First-principles data

Formula; System; Theory; Remark; Result
a-InGaZnO (In:Ga:Zn = 2:1:1); O atom (bonded to 1 In and 2 Ga at 1.83 to 2.12 Å), defect-free, quenched sample 2; r2SCAN with semicore states; "such values missed their lab check; a learned potential made the glass"; quadrupole coupling C_Q of ¹⁷O 3.88 MHz
amorphous InGaZnO4 (a-InGaZnO4); "O atom (bonded to 1 In and 3 Zn; 2.91 Å from the defect) at interstitial H (charge -1; as H on metal; nearest metals Zn at 1.6 Å, Ga at 1.9 Å, Zn at 2.7 Å, Zn at 3.0 Å and Zn at 3.6 Å)"; HSE06 on r2SCAN geometries; "such values missed their lab check; a learned potential made the glass; usually not the lowest form at this charge"; quadrupole coupling C_Q of ¹⁷O 3.43 MHz
a-InGaZnO (In:Ga:Zn = 4:1:1); "O atom (bonded to 4 In; 3.94 Å from the defect) at interstitial H (charge -1; as H on metal; nearest metals In at 1.8 Å, In at 1.9 Å, Zn at 3.1 Å, In at 3.3 Å and Ga at 3.3 Å)"; r2SCAN meta-GGA; "such values missed their lab check; a learned potential made the glass; usually not the lowest form at this charge"; "quadrupole coupling C_Q of ¹⁷O -1.93 MHz; field-gradient asymmetry η 0.36"
amorphous In-Ga-Zn oxide (In:Ga:Zn = 1:3:6); "O atom (bonded to 1 Ga and 2 Zn; 3.21 Å from the defect) at interstitial H (charge +1; as a hydroxyl; nearest metals Zn at 2.4 Å, Zn at 2.5 Å, Zn at 2.5 Å, Zn at 2.6 Å and Ga at 2.8 Å)"; LAK on r2SCAN geometries; "such values missed their lab check; a learned potential made the glass"; quadrupole coupling C_Q of ¹⁷O 4.83 MHz
amorphous Ga2O3 (a-Ga2O3); "O atom (bonded to 3 Ga; 3.84 Å from the defect) at an O vacancy holding two H (charge +2; as one H on metal and a hydroxyl; the missing O was bonded to 4 Ga; nearest metals Ga at 1.8 Å, Ga at 2.1 Å, Ga at 2.2 Å, Ga at 2.4 Å and Ga at 3.3 Å)"; HSE06 on r2SCAN geometries; "such values missed their lab check; a learned potential made the glass"; quadrupole coupling C_Q of ¹⁷O 4.55 MHz
a-InGaZnO (In:Ga:Zn = 1:3:2); "O atom (bonded to 3 Ga; 2.91 Å from the defect) at an O vacancy (charge +2; the missing O was bonded to 3 Ga; nearest metals Ga at 2.3 Å, Ga at 2.6 Å, Ga at 2.8 Å, Ga at 2.8 Å and Zn at 2.9 Å)"; r2SCAN meta-GGA; "such values missed their lab check; a learned potential made the glass"; "quadrupole coupling C_Q of ¹⁷O 6.92 MHz; field-gradient asymmetry η 0.54"
amorphous In-Ga-Zn oxide (In:Ga:Zn = 1:1:2); "O atom (bonded to 1 In and 3 Zn; 3.94 Å from the defect) at interstitial H (charge -1; as a hydroxyl; nearest metals Zn at 2.3 Å, In at 2.5 Å, In at 2.8 Å, Zn at 2.8 Å and Ga at 3.1 Å)"; LAK on r2SCAN geometries; "such values missed their lab check; a learned potential made the glass; it may ionize in a larger cell; metals trap two of the electrons, and in HSE06 such forms are almost never as stable as charge +1; includes a lasting rearrangement of the glass"; quadrupole coupling C_Q of ¹⁷O -2.80 MHz
a-InGaZnO (In:Ga:Zn = 1:2:1); "O atom (bonded to 1 In and 2 Ga; 2.92 Å from the defect) at an O vacancy (charge 0; the missing O was bonded to 1 In, 2 Ga and 1 Zn; nearest metals Ga at 1.6 Å, In at 1.6 Å, Zn at 1.9 Å, Ga at 3.2 Å and Ga at 3.2 Å)"; LAK on r2SCAN geometries; "such values missed their lab check; a learned potential made the glass; includes a lasting rearrangement of the glass"; quadrupole coupling C_Q of ¹⁷O 4.85 MHz
amorphous ternary oxide containing indium and zinc in a mole ratio of 1 to 1; O atom (bonded to 1 In and 3 Zn at 1.93 to 2.22 Å), defect-free, quenched sample 3; LAK on r2SCAN geometries; "such values missed their lab check; a learned potential made the glass"; quadrupole coupling C_Q of ¹⁷O -1.41 MHz
a-InGaZnO (In:Ga:Zn = 3:2:1); "O atom (bonded to 2 Ga and 1 Zn; 3.99 Å from the defect) at an O vacancy (charge 0; the missing O was bonded to 2 In and 2 Ga; nearest metals In at 1.9 Å, Ga at 2.2 Å, In at 2.3 Å, Ga at 2.4 Å and In at 2.9 Å)"; HSE06 on r2SCAN geometries; "such values missed their lab check; a learned potential made the glass; the sign means little, as η is near 1"; quadrupole coupling C_Q of ¹⁷O -4.22 MHz
amorphous ternary oxide containing indium and gallium in a mole ratio of 1 to 5; O atom (bonded to 2 In and 1 Ga at 1.84 to 2.11 Å), defect-free, quenched sample 1; r2SCAN with semicore states; "such values missed their lab check; a learned potential made the glass"; quadrupole coupling C_Q of ¹⁷O 5.76 MHz
amorphous In-Ga-Zn oxide (In:Ga:Zn = 5:1:3); "O atom (bonded to 1 Ga and 3 Zn; to 1 Ga and 2 Zn without the defect; 3.25 Å from the defect) at interstitial H (charge -1; as a hydroxyl; nearest metals Zn at 2.5 Å, Zn at 2.6 Å, Zn at 2.6 Å, In at 2.9 Å and In at 2.9 Å)"; LAK on r2SCAN geometries; "such values missed their lab check; a learned potential made the glass; metals trap two of the electrons, and in HSE06 such forms are almost never as stable as charge +1; includes a lasting rearrangement of the glass"; quadrupole coupling C_Q of ¹⁷O 3.10 MHz